DFT results

crystal; symmetry; case; method; remark; result
ZrHfO4; P-1; platinum dopant on a zirconium site (Pt_Zr), ordered structure, atoms exchanged with the bulk elements; HSE; "a hybrid suits this metal reservoir poorly; not checked against measurements"; formation energy with Fermi level at valence band top (charge -4) 25.74 eV
non-crystalline In–Ga–Zn oxide with [In]:[Ga]:[Zn] = 1:1:2; -; "Zn atom (bonded to 4 O; 3.42 Å from the defect) at interstitial H (charge +1; as a hydroxyl; nearest metals Zn at 2.4 Å, Zn at 2.4 Å, Zn at 2.5 Å, In at 2.7 Å and Zn at 2.8 Å)"; r²SCAN; "such values missed their lab check; a learned potential made the glass; includes a lasting rearrangement of the glass"; "quadrupole coupling C_Q of ⁶⁷Zn -15.6 MHz; field-gradient asymmetry η 0.45"